| Formula | Space group | Method | Result |
|---|---|---|---|
| cryolite-type potassium hexafluoroyttrate | P21/c, #14 | HSE | calculated VBM–CBM gap 8.85 eV |
| Cs2PdC2 | P-3m1, #164 | r²SCAN+rVV10 | enthalpy of formation -0.05 eV atom⁻¹ |